Formula  Case  Functional  Remark  Initial-state chemical shift of the O 1s binding energy from its mean in the defect-free film [eV]  Initial-state O 1s core-level binding energy shift relative to the same atom in the defect-free structure [eV]
InGaZnO4 in the amorphous state  O atom (bonded to 2 Ga and 1 Zn; 2.72 Å from the defect) at an O vacancy holding one H (charge -1; as H on metal; the missing O was bonded to 2 Ga and 1 Zn; nearest metals Ga at 1.9 Å, Zn at 2.5 Å, Ga at 2.9 Å, Ga at 3.1 Å and In at 3.6 Å)  r2SCAN  not checked against measurements; a learned potential made the glass; metals trap two of the electrons, and in HSE06 such forms are almost never as stable as charge +1; includes a lasting rearrangement of the glass; without the cell's charged background, about 0.2 eV higher per unit of positive charge; with the core hole its sign may differ  0.16  0.16